With RPBE, we obtain for the (100) surface of YNi4In (F-43m) (remark: on (100), next to Ni and Y) an E_ads(dissociated NH3, adjacent fragments, RPBE) of -0.92 eV.